First-principles data

- GaIn2Ag9 (#123): DFT-PBEsol D(E) averaged from about 0.4 eV below to about 0.4 eV above EF 0.316 states/eV per atom
- CsCl-type AlRu, vanadium substitutional on ruthenium, site fraction 1/16: BEEF-vdW D(E) averaged from about 0.4 eV below to about 0.4 eV above EF 0.664 states/eV per atom
- Pd4La2Ge3As (#99), neutral V_La (next to 4 As, 4 Ge and 8 Pd), 30-atom host supercell: hybrid DFT (HSE06) D(E) averaged from about 0.4 eV below to about 0.4 eV above EF 0.420 states/eV per atom
- CuPt8Y3 (#1), neutral O_i, 36-atom host supercell: MS-B86bl D(E) averaged from about 0.4 eV below to about 0.4 eV above EF 0.517 states/eV per atom
- InCuTe2 (#160), neutral Cu_i, 28-atom host supercell: hybrid DFT (HSE06) D(E) averaged from about 0.4 eV below to about 0.4 eV above EF 0.155 states/eV per atom
- Al3Ga4ZnCa2 (#115), Cd_Zn, site fraction 1/4: DFT-PBEsol D(E) averaged from about 0.4 eV below to about 0.4 eV above EF 0.222 states/eV per atom
- HfMnAs2 (#164), P_As (next to 6 Hf), doped with 25% phosphorus: DFT-PBEsol D(E) averaged from about 0.4 eV below to about 0.4 eV above EF 0.500 states/eV per atom, electron spin polarization in an energy window around EF -5.44 %, total spin magnetic moment of the cell 6.222 μB, largest on-site spin moment 3.042 μB
- ordered W0.75Mo0.25Ru3 (#25): rev-vdW-DF2 D(E) averaged from about 0.4 eV below to about 0.4 eV above EF 0.997 states/eV per atom